{"formula": "IrRu", "sg": "Pm-3m", "xc": "PBEsol+SOC", "magnetization M [μB/atom]": 0.0}
{"formula": "full-Heusler LiIrGa2", "xc": "r²SCAN+rVV10", "electronic density of states near the Fermi level (within about 0.2 eV) [states/eV per atom]": 0.352, "average band velocity magnitude at E_F [10⁵ m/s]": 8.747}